We ran LC-ωPBE-D3(BJ)/SMD//B3LYP-D4 on aqueous acid attack by H3O⁺ on cluster-modeled In2O3 (InF2(H2O)-OIn(OH)2(H2O)) with hydrolytic In-O bond rupture (3 further explicit waters, etchant at 1 mol/L, hydrolysis) (remark: this method missed its lab check; includes the metal's uptake of water; the metal may hold too few waters; forms with a further bridge, which can be much lower, were left out) and found that its Gibbs free energy of association of the separated reactants into the reactant complex at 25 °C is -91.1 kJ mol⁻¹, its Gibbs energy of the activated complex for indium–oxygen bond rupture minus that of the isolated reactants at 25 °C is -44.7 kJ mol⁻¹ and its ΔGPC relative to isolated reactants (T = 25 °C) is -67.0 kJ mol⁻¹.

When the aqueous cleavage of the Si-N bond of Si(NH2)3-NH2 (a cluster model of silicon nitride) by F⁻ (2 further explicit waters, etchant at 1 mol/L, associative path) is calculated with r²SCAN-D4/SMD//B3LYP-D4 (remark: this method missed its lab check), the Gibbs free energy of association of the separated reactants into the reactant complex at 25 °C is 23.6 kJ mol⁻¹, the relative Gibbs energy of TS1 (Si-F formation, 25 °C, separated reactants taken as zero) is 61.7 kJ mol⁻¹, the G_rel of the 1st intermediate (adduct, T = 25 °C, referenced to separated reactants) is 37.5 kJ mol⁻¹, the G_rel of the 2nd TS (H transfer, 25 °C, reference: reactants at infinite separation) is 32.0 kJ mol⁻¹, the relative Gibbs energy of the adduct INT2 (25 °C, separated reactants as zero) is 28.3 kJ mol⁻¹ and the ΔG‡ for Si-N bond cleavage via TS3 measured from the separated reactants at 25 °C is 55.0 kJ mol⁻¹.